Calculated properties

DFT (PBEsol) predicts that a Sc4Zn3Al(11-20) slab (R-3m) (7.0 Å thick) has a work function of 4.0 eV. HISS gives a neutral iron vacancy in ScFe4Ga (F-43m) (24-atom supercell) a density of states within about 0.4 eV of the Fermi level of 0.313 states/eV per atom, a spin polarisation near the Fermi level of -22.85 %, a net spin moment of the cell of 40.57 μB and a largest spin moment on one atom of 3.173 μB. DFT (PBEsol) gives a (110)-oriented slab of TaNbWMo (approximately 9 Å thick) a work function of 4.7 eV. DFT (PBEsol) gives a neutral palladium vacancy (next to 2 In, 8 Pd and 2 Ti) in TiPd6In (P4/mmm) (32-atom supercell) a density of states within about 0.4 eV of the Fermi level of 0.481 states/eV per atom.